Calculated properties

## orthorhombic Cr3Zn (#65), lattice parameters set to Cr3Cu values
rev-vdW-DF2 results
DOS within ~0.2 eV of EF: 0.662 states/eV per atom
⟨vF⟩: 3.737 10⁵ m/s

## rhombohedral AgTlO2 (#166)
DFT (PBEsol) results
DOS within ~0.2 eV of EF: 0.254 states/eV per atom
⟨vF⟩: 2.340 10⁵ m/s
Hill shear modulus: 19.32 GPa
E_VRH: 54.54 GPa
elastic stiffness constant C11: 122.0 GPa
elastic stiffness constant C12: 69.25 GPa

## C15 NbCo2 (Fd-3m), -3% uniaxial strain along [001]
DFT (PBEsol) results
remark: doubtful: the average over energy may be far from the value at the Fermi level itself, and can even change the other way
DOS within ~0.2 eV of EF: 1.538 states/eV per atom

## rock-salt cadmium(II) selenide, shear strain of +1.8% between the [110] and [001] directions
MS-B86bl results
remark: doubtful: the average over energy may be far from the value at the Fermi level itself, and can even change the other way
DOS within ~0.2 eV of EF: 0.264 states/eV per atom

## orthorhombic MgHgO2 (#59), lattice parameters set to MgCdO2 values
r2SCAN meta-GGA results
DOS within ~0.2 eV of EF: 0.053 states/eV per atom

## tetragonal Mg3La4Ge (#123), (110) plane strained biaxially by +1.5%
HSE12s results
DOS within ~0.2 eV of EF: 0.778 states/eV per atom

## LaNiO2 (P4/mmm)
r2SCAN meta-GGA results
DOS within ~0.2 eV of EF: 0.119 states/eV per atom
spin polarization near the Fermi level: 62.41 %

## tetragonal neptunium (Np) (#129), (001) plane strained biaxially by +1%
AM05 results
DOS within ~0.2 eV of EF: 2.292 states/eV per atom
⟨vF⟩: 1.999 10⁵ m/s

## orthorhombic manganese tetraboride (MnB4) (#71)
v2-sregTM results
DOS within ~0.2 eV of EF: 0.117 states/eV per atom
spin polarization near the Fermi level: -21.52 %
maximum local spin moment: 0.620 μB

## trigonal Ti6Y2N (#164), under 1.5 GPa pressure
mTASK results
DOS within ~0.2 eV of EF: 0.814 states/eV per atom

## orthorhombic FeNi3Ag (#63)
MGGAC results
DOS within ~0.2 eV of EF: 0.590 states/eV per atom
spin polarization near the Fermi level: -49.85 %
maximum local spin moment: 3.237 μB

## Mn2FePd6 (Fmmm), +3% shear strain between [100] and [010]
DFT (PBEsol) results
remark: not the ground state
DOS within ~0.2 eV of EF: 0.859 states/eV per atom
spin polarization near the Fermi level: -30.65 %
maximum local spin moment: 3.663 μB
strain energy Es: 3.801 meV atom⁻¹
tangential stress: 2.837 GPa

## trigonal AlMoN2 (#164)
DFT (PBEsol) results
DOS within ~0.2 eV of EF: 0.284 states/eV per atom
⟨vF⟩: 6.288 10⁵ m/s

## orthorhombic Hf2TaC2N (#44)
HSE06 hybrid DFT results
DOS within ~0.2 eV of EF: 0.223 states/eV per atom

## monoclinic Ba3Zn2Pb2Si2 (#8)
r2SCAN meta-GGA results
DOS within ~0.2 eV of EF: 0.251 states/eV per atom

## Lu3CP (Cmcm), on the lattice of Sc3CP
HSE12 results
DOS within ~0.2 eV of EF: 0.327 states/eV per atom